DFT results

formula, symmetry, case, method, electronic density of states near the Fermi level (within about 0.2 eV) [states/eV per atom]
WPb2(0001), #180, film 7.6 angstroms in thickness, PBEsol, 1.246
LaAu(110), #221, film 10.5 angstroms in thickness, PBE, 0.965